Computed values

When GaInAu<sub>2</sub>Te<sub>4</sub> (I-42m) is calculated with HSE06, the formation enthalpy is -0.3 eV per atom.
When AuGe<sub>2</sub>SiP<sub>4</sub> (Fmm2) is calculated with r2SCAN (remark: doubtful: the cell's symmetry or starting geometry may have kept it from a lower structure), the formation enthalpy is 0.0 eV per atom.
When VBa<sub>3</sub>Se<sub>5</sub> (I4/mcm) is calculated with r2SCAN, the formation enthalpy is -1.9 eV per atom.
We ran rVV10 on AlIn<sub>5</sub>P<sub>4</sub>As<sub>2</sub> (P3m1) (remark: doubtful: it includes the strain energy of another functional's geometry) and found that its formation enthalpy is -0.2 eV per atom.
We ran PET-OMAD-S+D3(BJ) (machine-learned potential) on B<sub>2</sub>GaAl<sub>2</sub>N<sub>5</sub> (I-4m2) and found that its formation enthalpy is -1.0 eV per atom.
We ran r2SCAN on Zn<sub>2</sub>MgTe<sub>3</sub> (P3m1) and found that its formation enthalpy is -0.7 eV per atom.
When ScAuAg2 (I4/mmm) is calculated with LDA (remark: doubtful: it includes the strain energy of another functional's geometry), the formation enthalpy is -0.4 eV per atom.
When Al<sub>3</sub>Cu<sub>3</sub>Pt<sub>2</sub> (P-62m) is calculated with HSE06 (remark: doubtful: it includes the strain energy of another functional's geometry), the formation enthalpy is -0.6 eV per atom.
When In<sub>4</sub>S<sub>4</sub>TeSe (Imm2) is calculated with PBEsol, the formation enthalpy is -0.5 eV per atom.
When Ag4SnBi (F-43m) is calculated with r²SCAN+SOC, the formation enthalpy is 0.1 eV per atom.
We ran LDA on HfLa<sub>2</sub>BaO<sub>6</sub> (R3) (remark: doubtful: it includes the strain energy of another functional's geometry) and found that its formation enthalpy is -3.6 eV per atom.
We ran optB88-vdW on Ti2VAu (P42/mmc) and found that its formation enthalpy is -0.3 eV per atom.
When TiNb2AlC2 (P63/mmc) is calculated with LDA (remark: doubtful: it includes the strain energy of another functional's geometry), the formation enthalpy is -0.7 eV per atom.
We ran RPA@r²SCAN on NaBaSb (F-43m) and found that its formation enthalpy is -0.9 eV per atom.
We ran rSCAN on Zn<sub>4</sub>S<sub>2</sub>SeTe (I-42m) (remark: doubtful: it includes the strain energy of another functional's geometry) and found that its formation enthalpy is -0.8 eV per atom.
We ran r2SCAN on AlGaZn<sub>3</sub>Se<sub>6</sub> (R3m) and found that its formation enthalpy is -0.8 eV per atom.
We ran AM05 on AlPtLa<sub>2</sub> (Amm2) (remark: doubtful: it includes the strain energy of another functional's geometry) and found that its formation enthalpy is -0.7 eV per atom.
When BiBaK (F-43m) is calculated with r²SCAN-L, the formation enthalpy is -0.8 eV per atom.
When LaAlSe2 (P21) is calculated with HSE06, the formation enthalpy is -1.5 eV per atom.
When ordered Zr<sub>0.5</sub>Ti<sub>0.5</sub>Si (Amm2) is calculated with HSE06 (remark: doubtful: it includes the strain energy of another functional's geometry), the formation enthalpy is -0.9 eV per atom.
When Li<sub>2</sub>KRbSe<sub>2</sub> (P4mm) is calculated with PBEsol+D3(BJ)-ATM, the formation enthalpy is -1.3 eV per atom.
We ran r²SCAN+D3(BJ)-ATM on Ti3PtZn2 (P-3m1) and found that its formation enthalpy is -0.4 eV per atom.
When InGeSb (P2<sub>1</sub>3) is calculated with HSE06, the formation enthalpy is 0.2 eV per atom.
We ran BLYP on BaCdCu (P-6m2) and found that its formation enthalpy is -0.3 eV per atom.
When AlCuY<sub>2</sub> (P4/mmm) is calculated with PBEsol, the formation enthalpy is -0.3 eV per atom.
When CaPdF6 (Fm-3m) is calculated with LDA (remark: doubtful: it includes the strain energy of another functional's geometry), the formation enthalpy is -2.4 eV per atom.
We ran HSE06 on GeNb<sub>3</sub>C<sub>3</sub>Sn (R3m) and found that its formation enthalpy is 0.4 eV per atom.
When Sn<sub>2</sub>Zr (Fddd) is calculated with r2SCAN, the formation enthalpy is -0.4 eV per atom.
When ZrTi2Pt3Si3 (P3m1) is calculated with HSE06, the formation enthalpy is -1.1 eV per atom.
We ran RPA@r²SCAN on ScPdP (F-43m) and found that its formation enthalpy is -1.1 eV per atom.
We ran MS2 on PbRhZrLi (F-43m) and found that its formation enthalpy is -0.6 eV per atom.
When Co<sub>2</sub>LiP<sub>2</sub> (I4/mmm) is calculated with PBEsol, the formation enthalpy is -0.7 eV per atom.